Calculated properties

Task: estimate the DFT-r2SCAN result for an H atom (neighbours In at 1.95 Å (which has 5 O), In at 1.95 Å (5 O); nearest O at 2.66 and 2.67 Å) at an O vacancy holding two H (charge 0; as two H on metals; the missing O was bonded to 3 In; nearest metals In at 1.9 Å, In at 2.3 Å, In at 2.4 Å, Zn at 3.2 Å and Zn at 3.3 Å) in amorphous In-Zn-O with In:Zn = 1:1 (remark: such values missed their lab check, which had only other elements; a learned potential made the glass; includes a lasting rearrangement of the glass).
Answer: C_Q (e²qQ/h) of ²H 0.058 MHz and quadrupolar asymmetry parameter ηQ 0.05

Q: What does LAK on r2SCAN geometries give for a Zn atom (bonded to 4 O; 3.37 Å from the defect) at interstitial H (charge -1; as a hydroxyl; nearest metals Zn at 2.6 Å, In at 2.7 Å, Ga at 2.8 Å, Zn at 2.8 Å and In at 2.8 Å) in amorphous In-Ga-Zn oxide (In:Ga:Zn = 5:1:6) (remark: such values missed their lab check; a learned potential made the glass; it may ionize in a larger cell; metals trap two of the electrons, and in HSE06 such forms are almost never as stable as charge +1)?
A: The zinc-67 quadrupolar coupling C_Q is 21.0 MHz.

Task: estimate the rev-vdW-DF2 result for dissociation of adsorbed Si2Cl6 into adsorbed SiCl2SiCl3 and adsorbed Cl on Ni-terminated δ-Ni2Si(100), axes ordered b < a < c, at a CO precoverage of 3.8 nm⁻² (1.05 nm² surface supercell) (remark: this method missed its lab check on clean surfaces' barriers; the layer rearranges into a higher form than its reference, and a lower one may exist; DFT didn't follow the whole path).
Answer: energy barrier for the surface reaction from the adsorbed initial state 0.42 eV

Task: estimate the DFT-PBEsol result for RuSi in Pm-3m (compressive loading in the [110] direction, uniaxial stress state) (remark: past the first instability in r2SCAN).
Answer: true stress in compression at 10% strain 37.0 GPa, true stress in compression at 12% strain 41.2 GPa, true stress in compression at 12.9% strain 41.3 GPa, true stress in compression at 14% strain 41.0 GPa and true stress in compression at 16% strain 36.7 GPa

Q: What does r2SCAN ΔSCF give for an O atom (bonded to 1 Si at 1.61 Å and 1 Ti at 1.89 Å with an angle of 116°; 4.2 Å from the defect's centre; 1.9 Å into the amorphous SiO2 from the electrode's outer plane) at La on Si's site (2.9 Å into the amorphous SiO2 from the electrode's outer plane) in a stack of amorphous SiO2 between TiN(001) electrodes with 1.7 more O per nm² (remark: atoms' shifts narrowly missed their lab check; one small model of the interface; atoms move off their sites; the shift's zero is unsure by a few tenths of an eV)?
A: The ΔEB(O 1s) relative to the mean EB 3 to 5.5 Å from the metal in amorphous SiO2 without the defect is -2.59 eV.

Task: estimate the BEEF-vdW on rev-vdW-DF2 geometries result for an ordered monolayer of the aminosilane C10H17NSi (O-H* + R-SiMe2(NMe2) → O-SiMe2R* + HNMe2, R = phenyl) on hydroxylated m-HfO2(001), 7.6 bridging OH groups per nm² (2-molecule cell, 2.53 molecules/nm²) (remark: not checked against measurements).
Answer: reaction energy per molecule relative to the uncoated surface and gas-phase molecules (negative = favorable) -0.59 eV

Q: What does r2SCAN+rVV10 give for a C atom (bonded to H and 2 O) of intact adsorbed HCOOH on adsorbate-free (100) surface of Si0.5Ge0.5 with p(2×2)-ordered tilted dimers (0.82 nm⁻² coverage) (remark: one random arrangement of the alloy)?
A: The C–H bond length is 1.09 Å, the min. C-O bond distance is 1.25 Å, the longest C-O bond distance is 1.28 Å and the perpendicular height above the outermost heavy atom of the adsorbate-free substrate is 2.1 Å.

Task: estimate the harmonic transition-state theory on optB88-vdW//rev-vdW-DF2 result for the surface reaction MoO2I2_ads → MoO2I_ads + I_ads on single-crystal Mo(111) (remark: the same calculation in rev-vdW-DF2 missed its lab check on barriers; it probably has a faster way to split).
Answer: log10 of the fraction of gas-phase collisions with the surface that lead to reaction at 300 °C 0.0

Q: What does DFT-r2SCAN give for a pair made of B replacing Si and Al replacing Si in Si2N2O in Cmc21 (most stable configuration of each charge state) (remark: the supercell may bias an open shell's anisotropy; not checked against measurements)?
A: The strain derivative of the defect formation energy, dE_f/dε, for biaxial tension in the (001) plane, q = +1, EF at the VBM is 103 meV/% and the first derivative of the defect formation energy with respect to tensile strain, [100] uniaxial stress, q = +1, Fermi level pinned at the top of the valence band is 32 meV/%.

Task: estimate the DFT-r2SCAN result for N on O's site next to W on In's site in bixbyite In2O3 in Ia-3 (in its lowest form at each charge) (remark: not checked against measurements).
Answer: lowest eigenvalue of the elastic dipole tensor in charge state +2, with the Fermi level at the VBM (positive for lattice expansion) -2.4 eV, elastic dipole tensor, middle principal component, q = +2, EF at VBM, positive if the defect expands the lattice -2.1 eV and highest principal component of the elastic dipole tensor, P_max (charge state +2, Fermi level at the valence band maximum, positive for expansion of the host) 0.4 eV

Task: estimate the G0W0@ωB97X-D3(BJ)//ωB97X-D3(BJ) result for gaseous MgH(OEt) (name: ethoxohydridomagnesium) (remark: not checked against measurements).
Answer: ionization energy of occupied level 8, counted from the highest, degenerate levels grouped 23.5 eV and ionization energy of occupied level 9, counted from the highest, degenerate levels grouped 29.5 eV

Q: What does DFT-r2SCAN give for Sb hopping between interstitial positions in ZrSiO4 in I41/amd (path: the lowest for long-range travel along one line, charge +3) (remark: it may have changed its form; not checked against measurements)?
A: The Em at +2% biaxial (001) in-plane strain is 1.710 eV.

Q: What does ωB97M-V/SMD//B3LYP-D4 give for the aqueous cleavage of the Si-O bond of SiF-O at a corner of the prism Si6O9, on the edge between its two triangles, whose other corners bear H (a cluster model of SiO2) by HF2⁻ (3 extra explicit H2O, [etchant] = 1 M, associative pathway) (remark: this method missed its lab check; in ωB97M-V/SMD it lies below a neighboring minimum, so is no barrier from that side)?
A: The ΔG‡ for H transfer via TS3 measured from the separated reactants at 25 °C is 6.6 kJ mol⁻¹.

Task: estimate the r2SCAN on r2SCAN+rVV10 geometries result for a surface O atom (bonded to Ga and In, and to Ta of the adsorbate; 0.6 Å below the adsorbate-free surface's top heavy atom) beside the adsorbed product of the step O-H* + O-Ta(NMe2)4* → (O)2Ta(NMe2)3* + HNMe2 (earlier: Ta(NMe2)5 binds at O-H and loses NMe2 as HNMe2) on amorphous InGaZnO4 with 6.9 OH per nm² (coverage 0.86 per nm²) (remark: one small patch, and a learned potential made the glass; the surface is metastable, as it has a lower form; the product may have lower forms).
Answer: Bader charge on O in the ground state -1.25 e and Bader charge on O in the core-hole state, including the charge of the hole -0.79 e

Q: What does RPBE + transition-state theory with a kT/h prefactor give for regular Si-O bond near the a-Y2O3/a-SiO2 interface (0.7 Å into the amorphous SiO2 from interface 1, total charge 0, reaction: among the atoms of Si-O + a free H atom, a step that breaks Y-O, Y-O and Si-O and forms Y-O, Y-O, Y-O and O-H) (remark: one path at one site in one model; a more direct path may be much lower; an end point may not be fully relaxed; may include a change elsewhere in the stack; not checked against measurements)?
A: The order of magnitude, log10(k/s⁻¹), of the forward rate with zero-point vibrational energy correction at 125 °C is 3.2, the order of magnitude, log10(k/s⁻¹), of the forward rate with zero-point vibrational energy correction at 400 °C is 7.4, the log10(k_rev/s⁻¹) with zero-point energy correction at 125 °C is -1.7 and the log10(k_rev/s⁻¹) with zero-point energy correction at 400 °C is 4.5.

Task: estimate the RPBE//rev-vdW-DF2 result for the elementary step RuF5(ads) + Al(ads) → RuF4(ads) + AlF(ads) on Al-terminated RuAl(100) at a precoverage of 14.9 Al nm⁻² (1.07 nm² surface supercell) (remark: the surface itself rearranges; it may split as it lands; the layer is metastable; the barrier may be too low, as DFT didn't follow the whole path; further bonds break past the saddle).
Answer: activation energy Ea (reference: reactants adsorbed separately) 0.39 eV

Task: estimate the rev-vdW-DF2//r2SCAN+rVV10 result for the reaction Ga-N-H* + Ti(NMe2)4 → Ga-N-Ti(NMe2)3* + HNMe2 (next cycle's ligand exchange; following N-H* + GaMe3 → N-GaMe2* + CH4 and then N-GaMe2* + NH3 → N-GaMe(NH2)* + CH4 and then N-GaMe(NH2)* + NH3 → N-Ga(NH2)2* + CH4; the grafted Ga is bonded to one N and one NH2 of the surface) on β-Si3N4(0001) surface with 6.0 NH2/nm² and 6.0 NH/nm² (1.50 nm² surface cell) (remark: r2SCAN+rVV10 missed its lab check on barriers).
Answer: ΔE‡ relative to the adsorbed reactants 0.76 eV, energy of the transition state with respect to the infinitely separated reactants 0.03 eV, reverse activation energy relative to the adsorbed products 0.50 eV and overall kinetic barrier (largest E_later − E_earlier over all pairs of states, counting desorption) 0.76 eV

Q: What does r2SCAN+rVV10 give for antipolar orthorhombic Pbca ZrO2 with cation fractions of 6.25% zinc and 6.25% molybdenum (zero stress, one Zr28Zn2Mo2O64 special quasirandom structure (SQS))?
A: The CN_eff(O) is 3.3 and the average bond length of O is 2.122 Å.

Q: What does RPBE on r2SCAN geometries give for Be on C's site in WC in P-6m2 (remark: not checked against measurements)?
A: The defect formation energy of dissolved Be, carbon chemical potential from diamond, Be from its bulk is 3.50 eV.

Task: estimate the DFT-HSE06 result for Cr replacing Ga in CuAu-type In0.5Ga0.5As (ordered alloy, ground-state structure in each charge state) (remark: not checked against measurements).
Answer: lowest eigenvalue of the elastic dipole tensor in charge state -1, with the Fermi level at the VBM (positive for lattice expansion) -1.0 eV, elastic dipole tensor, middle principal component, q = -1, EF at VBM, positive if the defect expands the lattice 2.1 eV and highest principal component of the elastic dipole tensor, P_max (charge state -1, Fermi level at the valence band maximum, positive for expansion of the host) 2.1 eV

Q: What does LAK on r2SCAN geometries give for an O atom (bonded to 4 In; 2.84 Å from the defect) at an O vacancy with one H 3.1 Å away (charge -1; as H on metal; the missing O was bonded to 4 In; the metals nearest to the vacant site are In at 1.7 Å, In at 1.9 Å, In at 2.2 Å, In at 3.1 Å and In at 3.7 Å) in amorphous In-Ga-Zn oxide (In:Ga:Zn = 10:1:1) (remark: such values missed their lab check; a learned potential made the glass; it may ionize in a larger cell; metals trap two of the electrons, and in HSE06 such forms are almost never as stable as charge +1)?
A: The electric quadrupole coupling constant C_Q of the O-17 nucleus is -1.26 MHz.

Task: estimate the PW6B95-D3(BJ)//ωB97X-D3(BJ) result for the gas-phase oxidative addition Ru(CH2CHCH2)2 + H2O → RuH(CH2CHCH2)2(OH) (remark: the same calculation in ωB97M-V missed its lab check on transition metals' reaction enthalpies).
Answer: enthalpy change from reactants to products at 298 K -27.5 kJ mol⁻¹

Task: estimate the PBE0-D3(BJ)//ωB97X-D3(BJ) result for the gas-phase protolysis GeH(OCH3)3 + CH3OH → Ge(OCH3)4 + H2 (remark: the same calculation in ωB97M-V missed its lab check on activation energies).
Answer: ΔH‡(298 K) relative to separated reactants on the singlet surface 124.9 kJ mol⁻¹

Task: estimate the harmonic transition-state theory on rev-vdW-DF2 result for the reaction CH3CH* → CH3* + CH* on Al/Cu-terminated θ-CuAl2(101) (remark: this method missed its lab check on barriers; the surface itself rearranges).
Answer: log10 k_fwd (s⁻¹) at 200 °C -3.9, log10 k_fwd (s⁻¹) at 300 °C -1.0, log10 k_fwd (s⁻¹) at 400 °C 1.1 and log10 of the reverse rate constant in s⁻¹ at 300 °C, per site at unit coverages -0.7

Task: estimate the DD-RSH-CAM result for the Ni interstitial in ordered Ga0.25Al0.75P in P-43m (alloy with an ordered atomic arrangement) (remark: a lower state may be missing; less sure for a partly filled d or f shell; this method missed its lab check).
Answer: (+2/+1) defect level above the top of the valence band 0.74 eV and (+2/+1) defect level below the bottom of the conduction band 1.73 eV

Q: What does DFT-PBEsol give for a rock-salt CaO supercell with 4 of its 16 Ca atoms replaced by Be (single-domain crystal at 0 K modeled by one zero-stress SQS, strain held fixed, space group P1, pseudocubic lattice constants a ≤ b ≤ c) (remark: not checked against measurements)?
A: The large-signal permittivity along b over ±1 MV/cm is 12.2, the field-induced polarization at 1 MV/cm along the b axis, for the stiffer field polarity is 0.99 μC/cm2, the energy storage density at 1 MV/cm along b, in the stiffer direction is 0.49 J/cm³, the electric-field-induced polarisation under 1 MV/cm in the more polarisable sense of the b axis is 0.99 μC/cm2 and the Wst (1 MV/cm, E ∥ b, softer sense) is 0.50 J/cm³.

Q: What does r2SCAN with half a core hole give for an O atom (neighbours In at 2.13 Å (which has 6 O), In at 2.14 Å (6 O), In at 2.14 Å (6 O), In at 2.30 Å (6 O)) in amorphous In-Ga-O with In:Ga = 3:1 (non-defective cell, melt-quench realization 5, spectrum broadened by 1 eV, photon energies calibrated using the experimental ZnO peak) (remark: such values missed their lab check; a learned potential made the glass)?
A: The O K-edge onset energy (σ = 0.25 Mb) is 531.52 eV, the centre of gravity of the oxygen K-edge X-ray absorption spectrum over 528–548 eV is 538.42 eV, the energy position of peak 1 of 3 in the O K-edge X-ray absorption near-edge structure is 533.3 eV, the position of the 2nd of 3 oxygen K-edge absorption peaks is 538.4 eV and the O K-edge absorption peak energy (3rd of 3 peaks) is 540.0 eV.

Task: estimate the r2SCAN + T-matrix result for Si on a lattice site in C in Fd-3m (uncharged) (remark: not checked against measurements).
Answer: f_res,min from the phonon scattering phase shifts, sharp or broad resonance 14 THz

Q: What does r2SCAN molecular dynamics give for the recoil ejection of Ti from the surface of TiN(100) with each replaced N exchanged for 2 O, 11.2 per nm², starting from the bare surface (momentum imparted along the outward normal to Ti lying 0.44 Å below the uppermost atom and held to the surface by 5 Ti-O bonds, 0.71 nm² surface cell at 0 K) (remark: not checked against measurements; the free atom's calculated spin isn't the real one's; from the kinematics of one elastic head-on hit from behind, so not a sputtering threshold)?
A: The lowest helium ion kinetic energy that can impart the threshold recoil is 39.7 eV, the lowest neon ion kinetic energy that can impart the threshold recoil is 13.5 eV, the lowest argon ion kinetic energy that can impart the threshold recoil is 11.4 eV, the lowest krypton ion kinetic energy that can impart the threshold recoil is 12.2 eV, the lowest xenon ion kinetic energy that can impart the threshold recoil is 14.4 eV and the lowest primary electron energy able to impart the threshold recoil is 205 keV.

Q: What does DFT-r2SCAN give for a Si dangling bond (backed by two O and one Si) with added OH near the interface of SiO2 on Si(001) (model 2) (0.9 Å into the a-SiO2 from interface 1) (remark: one site in one model; a nearby site is lower; a lower state of another sort isn't counted; the site was built around H, so may be tight; a lower structure may be missing; not checked against measurements)?
A: The binding energy (positive if bound) relative to a free OH radical, charge 0 before and after is 5.48 eV.

Q: What does DFT-r2SCAN give for Ta diffusing by the vacancy mechanism in MoP in P-6m2 (occupying the Mo lattice site, associated with a missing Mo atom) (remark: a structure wasn't relaxed in its final electronic state)?
A: The q_Bader(Ta) at the transition state is 1.40 e, the μ(Ta) at the transition state is 0 μB, the saddle-point relaxation volume is 7.0 Å³, the minimum Ta-P distance at the transition state is 2.47 Å and the minimum Ta-Mo distance at the transition state is 3.19 Å.

Task: estimate the RPBE on rescaled r2SCAN geometries result for an isolated [100] wire in vacuum, 0.81 nm in diameter, of IrSi in Pnma (longitudinal transport at 300 K, one 20-atom Ir10Si10 unit per period) (remark: not checked against measurements; partly reconstructed from the ideal cut; gapped, so only thermal carriers conduct and the value is very unsure).
Answer: ballistic conductance 0.810 G₀, ballistic Landauer conductance per cross-sectional area G/A 0.120 ×10¹⁵ S/m², (G_bal/A)/(G_bal/A)_bulk 0.610 and CRTA conductivity divided by the bulk value at identical τ 0.504